Simulation summary

amorphous InGaZnO₄ surface carrying 6.9 × 10¹⁴ OH/cm², band of the In-O stretch of OH bonded to Al and In (mixed with the bend of OH bonded to Al and In; the lower in wavenumber of 2 such; one mode per cell) at the reacting site before the step O-H* + O-AlMe2* → (O)2AlMe* + CH4 (earlier: AlMe3 monomer binds at O-H and loses Me as CH4), A_cell = 1.2 nm² by rev-vdW-DF2 (remark: not checked against measurements; one small patch, and a learned potential made the glass; less sure, as it couples to atoms that were held) => integrated IR absorption intensity per cell, polarised along the surface normal 2.0 km/mol
alpha-Al2O3 (R-3c), Ga on Al's site next to Mg on Al's site, charge +1, spin 1, about C1 symmetry, nucleus: O with 4 Al at 1.88 to 2.05 Å, 7.2 Å from the atom with the most spin by r²SCAN on HSE06 geometries (remark: in a test radical the isotropic part was over 25% off the all-electron value) => Fermi contact hyperfine coupling a_iso of ¹⁷O -14.7 MHz, anisotropic ¹⁷O hyperfine coupling constant b (A∥ = a + 2b) -16.1 MHz
product complex (PC) for RuHCl₃ + H₂ → RuH₂Cl₂ + HCl (protolysis, gas phase), S = 0 by PW6B95-D3(BJ)//ωB97X-D3(BJ) (remark: not checked against measurements; a ground state's spin is unsure) => ΔH(298 K) relative to separated reactants 20.7 kJ/mol
a single Ni adatom on Ru(10-10) by r²SCAN+rVV10 (remark: this method missed its lab check on barriers; the slab's magnetism may be an artefact) => lowest-barrier direction's hop activation energy 0.399 eV
monoclinic HfO2 (P21/c), Nb on Hf's site next to interstitial F, charge -1, spin 1/2, about C1 symmetry, nucleus: Hf with 7 O at 2.04 to 2.26 Å, 3.44 Å from the atom with the most spin by r²SCAN on HSE06 geometries => N↑ − N↓ in the atom's Voronoi cell 0.006 electrons
Ge(111), with one H on each top Ge atom, etch step (*Ge)3Ge(OCH3) + HCl(g) → (*Ge)2GeCl(OCH3) + *GeH (HCl breaking the Ge-Ge back bond), 1.25 nm² cell by transition-state theory on rev-vdW-DF2//r²SCAN+rVV10 (remark: r2SCAN+rVV10 missed its lab check on barriers) => log10 of the rate per empty site in s⁻¹ for gas-phase reactant at 1 Torr crossing the barrier at 25 °C -19.9, log10 of the rate per empty site in s⁻¹ for gas-phase reactant at 1 Torr crossing the barrier at 250 °C -10.1, log10 of the rate per empty site in s⁻¹ for gas-phase reactant at 1 Torr crossing the barrier at 600 °C -4.7, log10 of the rate constant (s⁻¹) from the adsorbed state at 25 °C -16.9, log10 of the rate constant (s⁻¹) from the adsorbed state at 250 °C -4.3, log10 of the rate constant (s⁻¹) from the adsorbed state at 600 °C 2.5
the reaction Ni(tmeda)Cl2* + Si* → Ni(tmeda)Cl* + SiCl* on Ni/Si-terminated NiSi(010) (axes b < a < c), tmeda: tetramethylethylenediamine by r²SCAN+rVV10//rev-vdW-DF2 (remark: the same calculation in rev-vdW-DF2 missed its lab check; a lower minimum lies just before the saddle; only an estimate, as no saddle converged; further bonds break past the saddle) => E_act vs. separately adsorbed reactants 0.06 eV
ZnSe, In_{Zn}, net charge +1 per defect, number density 1 x 10^20/cm^3, scattering by free charge carriers excluded by PBEsol (partly with r²SCAN force constants) + T-matrix and Boltzmann transport (remark: the same calculation in r2SCAN missed its lab check on dopants that give free carriers; the defect's scattering is probably a little low) => mean phonon scattering rate at 0.5 THz due solely to defect-induced IFC changes 0.010 ns⁻¹, mean phonon scattering rate at 1 THz due solely to defect-induced IFC changes 0.22 ns⁻¹, mean phonon scattering rate at 1.5 THz due solely to defect-induced IFC changes 2.7 ns⁻¹, mean phonon scattering rate at 2 THz due solely to defect-induced IFC changes 21 ns⁻¹, mean phonon scattering rate at 3 THz due solely to defect-induced IFC changes 3.9 ns⁻¹
near-interfacial V_N (O added) in Si₂N₂O/Si(001), 0.2 Å deep in Si, measured from interface 1 by HSE (remark: one site in one model; this method missed its lab check) => isotropic hyperfine coupling constant A_iso of the 29Si nucleus with the most spin density, charge state 0 -112.7 MHz
fifth transition state in the aqueous oxidation of the Ge-Si bond of Ge(OH)F2-SiH3 (a cluster model of SiGe) by H2O2, 3 further explicit waters, etchant at 1 mol/L, multistep oxidation; at this point: Ge-O forms, O-O breaks and 3 H transfers by ωB97M-V/SMD//B3LYP-D4 (remark: probably too high, as this functional overestimates saddles with a long O-O bond) => IAO net charge q(Ge) of the central atom 1.16 e, IAO partial charge of the leaving silicon atom 1.03 e, Wiberg index for the partially formed Ge-O bond 0.47
amorphous In-Ga oxide (In:Ga = 1:1), O atom (neighbours Ga at 1.86 Å (which has 5 O), In at 2.07 Å (4 O), In at 2.16 Å (5 O); 2.78 Å from the defect) at an O vacancy (charge 0; the missing O was bonded to 3 In and 1 Ga; nearest metals Ga at 1.6 Å, In at 2.1 Å, In at 2.3 Å, In at 2.6 Å and In at 3.2 Å), 1 eV broadening, energy scale calibrated to ZnO's measured peak by LAK with a full core hole on r²SCAN geometries (remark: not checked against measurements; a learned potential made the glass) => O K-edge absorption cross section at the 1st of 2 peaks 0.87 Mb, O K-edge XAS peak cross-section (peak 2 of 2) 0.83 Mb
bare MgO(100), N atom (bonded to 2 C and Si, and to Mg of the surface; one of 2 alike) of intact adsorbed SiMe2(NMe2)2, coverage 0.71 per nm² by HSE06 ΔSCF on r²SCAN+rVV10 geometries (remark: its lab check passed, but had no case like this) => BE(N 1s) relative to E_vac of the surface prior to adsorption (single-line experimental calibration) 404.03 eV